Computed values

crystal	system	method	remark	result
displacement of H$_2$O from [Bi(NH$_3$)$_5$(H$_2$O)$_2$]³⁺ by NH$_3$ to form [Bi(NH$_3$)$_6$(H$_2$O)]³⁺ in aqueous solution	-	r2SCAN-D4/SMD//B3LYP-D4 with no outer waters	the same calculation in ωB97M-V/SMD missed its lab check; the method's mean absolute error on like measurements is 8.8 log units	log K for binding at 25 °C 1.5
Ru(NO$_3$)$_2$(H$_2$O)$_4$+ + NO$_3$- = Ru(NO$_3$)$_3$(H$_2$O)$_3$ + H$_2$O (aqueous)	ligand, in any protonation state: nitrate	r2SCAN-D4/SMD//B3LYP-D4 with no outer waters	the same calculation in ωB97M-V/SMD missed its lab check; the method's mean absolute error on like measurements is 8.8 log units	log K for binding at 25 °C 5.1
displacement of H$_2$O from [Bi(H$_2$O)$_8$]³⁺ by C$_2$H$_3$N$_3$ to form [Bi(C$_2$H$_3$N$_3$)(H$_2$O)$_7$]³⁺ in aqueous solution	ligand, in any protonation state: 1,2,4-triazole	r2SCAN-D4/SMD//B3LYP-D4 with no outer waters	the same calculation in ωB97M-V/SMD missed its lab check; the method's mean absolute error on like measurements is 8.8 log units	log K for binding at 25 °C -0.4
displacement of H$_2$O from [Ru(H$_2$O)$_6$]³⁺ by NH$_2$OH to form [Ru(NH$_2$OH)(H$_2$O)$_5$]³⁺ in aqueous solution	ligand, in any protonation state: hydroxylamine	PBE0-D3(BJ)/SMD//B3LYP-D4 with 12 explicit outer waters	the same calculation in ωB97M-V/SMD missed its lab check; the method's mean absolute error on like measurements is 2.2 log units	log K for binding at 25 °C 8.6
complexation equilibrium [Sn(H$_2$O)$_5$]²⁺ + C$_5$H$_7$O$_2$⁻ ⇌ [Sn(C$_5$H$_7$O$_2$)(H$_2$O)$_2$]⁺ + 3 H$_2$O in water	ligand, in any protonation state: acetylacetonate	LC-ωPBE-D3(BJ)/SMD//B3LYP-D4 with no outer waters	the same calculation in ωB97M-V/SMD missed its lab check; the method's mean absolute error on like measurements is 8.8 log units	log K for binding at 25 °C 22.8
conversion of aqueous [Mg(H$_2$O)$_6$]²⁺ to [Mg(NO$_3$)(H$_2$O)$_5$]⁺ by uptake of NO$_3$⁻ and loss of H$_2$O	ligand, in any protonation state: nitrate	ωB97M-V/SMD//B3LYP-D4 with 12 explicit outer waters	this method missed its lab check; the method's mean absolute error on like measurements is 1.8 log units	log K for binding at 25 °C 0.0; Δ$_r$G⦵(25 °C) 0.2 kJ mol⁻¹
the aqueous equilibrium [Ce(HO2)(H2O)6]²⁺ + HO2⁻ ⇌ [Ce(HO2)2(H2O)5]⁺ + H2O	ligand, in any protonation state: peroxide	LC-ωPBE-D3(BJ)/SMD//B3LYP-D4 with no outer waters	the same calculation in ωB97M-V/SMD missed its lab check; the method's mean absolute error on like measurements is 8.8 log units	log K for binding at 25 °C 9.8
reaction [Ca(H$_2$O)$_8$]²⁺ + NH$_2$OH ⇌ [Ca(NH$_2$OH)(H$_2$O)$_7$]²⁺ + H$_2$O in aqueous solution	ligand, in any protonation state: hydroxylamine	r2SCAN-D4/SMD//B3LYP-D4 with 12 explicit outer waters	the same calculation in ωB97M-V/SMD missed its lab check; the method's mean absolute error on like measurements is 1.9 log units	log K for binding at 25 °C 2.8
the aqueous equilibrium [Ni(H2O)6]²⁺ + C3H10N2 ⇌ [Ni(C3H10N2)(H2O)4]²⁺ + 2 H2O	ligand, in any protonation state: 1,3-diaminopropane	ωB97M-V/C-PCM//B3LYP-D4 with no outer waters	the same calculation in ωB97M-V/SMD missed its lab check	log K for binding at 25 °C 15.6
reaction [Ni(H$_2$O)$_6$]²⁺ + C$_6$H$_{15}$NO$_3$ ⇌ [Ni(C$_6$H$_{15}$NO$_3$)(H$_2$O)$_2$]²⁺ + 4 H$_2$O in aqueous solution	ligand, in any protonation state: triethanolamine	LC-ωPBE-D3(BJ)/SMD//B3LYP-D4 with no outer waters	the same calculation in ωB97M-V/SMD missed its lab check; the method's mean absolute error on like measurements is 8.8 log units	log K for binding at 25 °C 14.4
the aqueous equilibrium [Ni(H2O)6]²⁺ + C2H4O7P2⁴⁻ ⇌ [Ni(C2H4O7P2)(H2O)4]²⁻ + 2 H2O	ligand, in any protonation state: 1-hydroxyethane-1,1-diphosphonate	PBE0-D3(BJ)/SMD//B3LYP-D4 with 12 explicit outer waters	the same calculation in ωB97M-V/SMD missed its lab check; the method's mean absolute error on like measurements is 2.2 log units	log K for binding at 25 °C 14.8
the aqueous equilibrium [Ru(H2O)6]³⁺ + C3H6NO3⁻ ⇌ [Ru(C3H6NO3)(H2O)4]²⁺ + 2 H2O	ligand, in any protonation state: L-serinate	r2SCAN-D4/SMD//B3LYP-D4 with 12 explicit outer waters	the same calculation in ωB97M-V/SMD missed its lab check; the method's mean absolute error on like measurements is 1.9 log units	log K for binding at 25 °C 13.7
reaction [LaF(H$_2$O)$_8$]²⁺ + F⁻ ⇌ [LaF$_2$(H$_2$O)$_6$]⁺ + 2 H$_2$O in aqueous solution	-	ωB97M-V/C-PCM//B3LYP-D4 with no outer waters	the same calculation in ωB97M-V/SMD missed its lab check	log K for binding at 25 °C 17.6
the aqueous equilibrium [In(NH3)5(H2O)]³⁺ + NH3 ⇌ [In(NH3)6]³⁺ + H2O	-	ωB97M-V/C-PCM//B3LYP-D4 with no outer waters	the same calculation in ωB97M-V/SMD missed its lab check	log K for binding at 25 °C 5.1
[Co(H$_2$O)$_6$]³⁺(aq) + C$_2$H$_8$N$_2$(aq) ⇌ [Co(C$_2$H$_8$N$_2$)(H$_2$O)$_4$]³⁺(aq) + 2 H$_2$O	ligand, in any protonation state: ethylenediamine	r2SCAN-D4/SMD//B3LYP-D4 with 12 explicit outer waters	the same calculation in ωB97M-V/SMD missed its lab check; the method's mean absolute error on like measurements is 1.9 log units; a structure keeps a stray imaginary mode	log K for binding at 25 °C 21.8
reaction [Ga(H$_2$O)$_6$]³⁺ + C$_4$H$_2$O$_4$²⁻ ⇌ [Ga(C$_4$H$_2$O$_4$)(H$_2$O)$_4$]⁺ + 2 H$_2$O in aqueous solution	ligand, in any protonation state: maleate	PBE0-D3(BJ)/SMD//B3LYP-D4 with no outer waters	the same calculation in ωB97M-V/SMD missed its lab check; the method's mean absolute error on like measurements is 8.8 log units	log K for binding at 25 °C 21.7
complexation equilibrium [Cu(H$_2$O)$_4$]⁺ + C$_4$H$_4$NO$_2$⁻ ⇄ [Cu(C$_4$H$_4$NO$_2$)(H$_2$O)] + 3 H$_2$O in water	ligand, in any protonation state: succinimidate	ωB97M-V/C-PCM//B3LYP-D4 with no outer waters	the same calculation in ωB97M-V/SMD missed its lab check	log K for binding at 25 °C 12.9
[Co(H$_2$O)$_6$]²⁺ + C$_2$O$_4$²⁻ = [Co(C$_2$O$_4$)(H$_2$O)$_4$] + 2 H$_2$O (aqueous)	ligand, in any protonation state: oxalate	ωB97M-V/C-PCM//B3LYP-D4 with no outer waters	the same calculation in ωB97M-V/SMD missed its lab check	log K for binding at 25 °C 20.3
ligand-exchange equilibrium [Y(H$_2$O)$_8$]³⁺ + C$_2$H$_4$NO$_2$⁻ ⇄ [Y(C$_2$H$_4$NO$_2$)(H$_2$O)$_6$]²⁺ + 2 H$_2$O in aqueous medium	ligand, in any protonation state: glycinate	PBE0-D3(BJ)/SMD//B3LYP-D4 with no outer waters	the same calculation in ωB97M-V/SMD missed its lab check; the method's mean absolute error on like measurements is 8.8 log units	log K for binding at 25 °C 11.0
[Ca(H$_2$O)$_8$]²⁺ + C$_6$H$_4$O$_2$²⁻ = [Ca(C$_6$H$_4$O$_2$)(H$_2$O)$_6$] + 2 H$_2$O (aqueous)	ligand, in any protonation state: catecholate	r2SCAN-D4/SMD//B3LYP-D4 with 12 explicit outer waters	the same calculation in ωB97M-V/SMD missed its lab check; the method's mean absolute error on like measurements is 1.9 log units	log K for binding at 25 °C 6.4
Cr(HO$_2$)$_2$(H$_2$O)$_4$+ + HO$_2$- = Cr(HO$_2$)$_3$(H$_2$O)$_3$ + H$_2$O (aqueous)	ligand, in any protonation state: peroxide	PBE0-D3(BJ)/SMD//B3LYP-D4 with no outer waters	the same calculation in ωB97M-V/SMD missed its lab check; the method's mean absolute error on like measurements is 8.8 log units	log K for binding at 25 °C 15.1
the aqueous equilibrium [Ga(H2O)6]³⁺ + HPO4²⁻ ⇌ [Ga(H2PO4)(OH)(H2O)4]⁺ + H2O	ligand, in any protonation state: phosphate	PBE0-D3(BJ)/SMD//B3LYP-D4 with no outer waters	the same calculation in ωB97M-V/SMD missed its lab check; the method's mean absolute error on like measurements is 8.8 log units	log K for binding at 25 °C 25.2
conversion of aqueous [Zn(H$_2$O)$_6$]²⁺ to [Zn(NCS)(H$_2$O)$_5$]⁺ by uptake of NCS⁻ and loss of H$_2$O	ligand, in any protonation state: thiocyanate	PBE0-D3(BJ)/SMD//B3LYP-D4 with 12 explicit outer waters	the same calculation in ωB97M-V/SMD missed its lab check; the method's mean absolute error on like measurements is 2.2 log units	log K for binding at 25 °C 3.7
the aqueous equilibrium [Ru(C3H4N2)(H2O)5]³⁺ + C3H4N2 ⇌ [Ru(C3H4N2)2(H2O)4]³⁺ + H2O	ligand, in any protonation state: imidazole	ωB97M-V/SMD//B3LYP-D4 with 12 explicit outer waters	this method missed its lab check; the method's mean absolute error on like measurements is 1.8 log units	log K for binding at 25 °C 9.6; Δ$_r$G⦵(25 °C) -54.5 kJ mol⁻¹
the aqueous equilibrium [Pd(H2O)4]²⁺ + Cl⁻ ⇌ [PdCl(H2O)3]⁺ + H2O	-	ωB97M-V/SMD//B3LYP-D4 with 12 explicit outer waters plus a DLPNO-CCSD(T) correction found without them	the same calculation in ωB97M-V/SMD missed its lab check; the method's mean absolute error on like measurements is 2.3 log units; a structure keeps a stray imaginary mode	log K for binding at 25 °C 7.9
ligand-exchange equilibrium [Ga(H$_2$O)$_6$]³⁺ + C$_6$H$_4$NO$_2$⁻ ⇄ [Ga(C$_6$H$_4$NO$_2$)(H$_2$O)$_4$]²⁺ + 2 H$_2$O in aqueous medium	ligand, in any protonation state: picolinate	ωB97M-V/SMD//B3LYP-D4 with no outer waters	this method missed its lab check; the method's mean absolute error on like measurements is 8.1 log units	log K for binding at 25 °C 19.4; Δ$_r$G⦵(25 °C) -110.6 kJ mol⁻¹
the aqueous equilibrium [Cr(H2O)6]³⁺ + C2H6O7P2²⁻ ⇌ [Cr(C2H6O7P2)(H2O)4]⁺ + 2 H2O	ligand, in any protonation state: 1-hydroxyethane-1,1-diphosphonate	ωB97M-V/SMD//B3LYP-D4 with no outer waters	this method missed its lab check; the method's mean absolute error on like measurements is 8.1 log units	log K for binding at 25 °C 26.3; Δ$_r$G⦵(25 °C) -150.1 kJ mol⁻¹
the aqueous equilibrium [Al(H3SiO4)(H2O)5]²⁺ + H3SiO4⁻ ⇌ [Al(H3SiO4)2(H2O)4]⁺ + H2O	ligand, in any protonation state: silicate	ωB97M-V/SMD//B3LYP-D4 with 12 explicit outer waters	this method missed its lab check; the method's mean absolute error on like measurements is 1.8 log units	log K for binding at 25 °C 4.5; Δ$_r$G⦵(25 °C) -25.7 kJ mol⁻¹
displacement of H$_2$O from [Ga(NH$_3$)$_4$(H$_2$O)$_2$]³⁺ by NH$_3$ to form [Ga(NH$_3$)$_5$(H$_2$O)]³⁺ in aqueous solution	-	ωB97M-V/SMD//B3LYP-D4 with 12 explicit outer waters plus a DLPNO-CCSD(T) correction found without them	the same calculation in ωB97M-V/SMD missed its lab check; the method's mean absolute error on like measurements is 2.3 log units	log K for binding at 25 °C 4.2
the aqueous equilibrium [SnF3]⁻ + F⁻ ⇌ [SnF4]²⁻	-	ωB97M-V/SMD//B3LYP-D4 with 12 explicit outer waters plus a DLPNO-CCSD(T) correction found without them	the same calculation in ωB97M-V/SMD missed its lab check; the method's mean absolute error on like measurements is 2.3 log units	log K for binding at 25 °C -1.5
aqueous equilibrium [HfF5(H2O)2]⁻ + F⁻ ⇌ [HfF6]²⁻ + 2 H2O	-	PBE0-D3(BJ)/SMD//B3LYP-D4 with 12 explicit outer waters	the same calculation in ωB97M-V/SMD missed its lab check; the method's mean absolute error on like measurements is 2.2 log units	log K for binding at 25 °C 4.1
[Mn(H$_2$O)$_6$]²⁺ + C$_6$H$_4$O$_2$²⁻ = [Mn(C$_6$H$_4$O$_2$)(H$_2$O)$_4$] + 2 H$_2$O (aqueous)	ligand, in any protonation state: catecholate	r2SCAN-D4/SMD//B3LYP-D4 with 12 explicit outer waters	the same calculation in ωB97M-V/SMD missed its lab check; the method's mean absolute error on like measurements is 1.9 log units	log K for binding at 25 °C 11.1